DFT results

| Formula | Symmetry | Case | Theory | Surface energy [J/m²] |
|---|---|---|---|---|
| Na2Pb2S3 | P-3m1 | (10-11) surface | r2SCAN+rVV10 | 0.22 |
| GaPtZr₄(102) | P4/mcc | - | DFT-r2SCAN | 1.93 |
| AlPdMg(121) | Imma | - | DFT-r2SCAN | 1.36 |
| Ti₆N(0001) | P3̄1m | - | DFT-r2SCAN | 2.43 |
| GaZn₂Ca(211) | Amm2 | - | DFT-r2SCAN | 0.94 |
| Zr₂Hf₂O(201̄) | C2/m | - | DFT-r2SCAN | 1.86 |
| Al₇Gd₈SiO₂₄(11̄0) | P1̄ | - | DFT-r2SCAN | 1.55 |
| RuZr₅Sb₃(213̄0) | P6₃/mcm | - | DFT-PBEsol | 1.32 |
| Zn₂Ti₃N(211) | P4₁32 | - | r2SCAN+rVV10 | 2.37 |
| V₂TaC(130) | Cmcm | - | r2SCAN+rVV10 | 3.45 |
| AlSbI₆(100) | C2/m | - | r2SCAN+rVV10 | 0.13 |
| SrPt4P6 | C2/c | (010) surface | DFT-r2SCAN | 1.56 |